Simulation summary

At the PBEsol level, a (1 1 0) slab of Al2Co3Si (P4/mmm, #123) (7.9 Å film) shows a γ_surf of 1.98 J m⁻².
According to r²SCAN+SOC, B_C (next to 3 Nb and 2 Ta) in ordered Ta0.5Nb0.5C (P-6m2, #187) (1 in 16) (remark: doubtful) has a substitution energy of 0.56 eV.